Simulation summary

We ran r2SCAN+rVV10 on the (121) surface of ZnSnSbP [I212121] and found that its surface energy per unit area is 0.68 J m⁻². We ran r2SCAN+DMFT at 600 K, paramagnetic on orthorhombic Ni₃(AsO₄)₂ and found that its maximum DMFT instantaneous local moment √⟨m_z²⟩ is 1.91 μ_B, its largest screened local moment along one axis from paramagnetic DMFT is 1.88 μ_B and its DMFT band gap in the paramagnetic phase is 4.4 eV.